Simulation summary

formula  space group  theory  remark  result
V₂Ba₃Se₈  No. 166  HSE06+SOC  -  undoped conductivity over relaxation time (900 K) 0.0015 ×10¹⁸ per Ω m s
MoAl₂O₆  No. 136  r²SCAN+SOC  The undoped crystal's own electrons and holes change the coefficient by 10 μV/K or more up to 10¹⁸ per cm³ at 900 K, and the second set's often at heavier doping and lower temperature too. Those values hang on the gap, and on giving electrons and holes the same relaxation time. r2SCAN usually makes a gap too narrow. HSE06 gives these bands a gap of 2.21 eV  undoped Seebeck coefficient (a, 600 K) 242 μV/K; undoped Seebeck coefficient (a, 900 K) 234 μV/K; undoped Seebeck coefficient (c, 600 K) -662 μV/K; undoped Seebeck coefficient (c, 900 K) -452 μV/K
scandium tellurate (Sc₂TeO₆)  No. 150  r²SCAN  -  vibrational free energy (50 K) 74 meV/atom; vibrational free energy (100 K) 73 meV/atom; vibrational free energy (200 K) 66 meV/atom; vibrational free energy (298 K) 53 meV/atom; vibrational free energy (600 K) -23 meV/atom; vibrational free energy (1000 K) -178 meV/atom
MnNbF6  P-1  r²SCAN+U  -  vibrational free energy (50 K) 47 meV/atom; vibrational free energy (100 K) 43 meV/atom; vibrational free energy (200 K) 28 meV/atom; vibrational free energy (298 K) 4 meV/atom; vibrational free energy (600 K) -111 meV/atom; vibrational free energy (1000 K) -320 meV/atom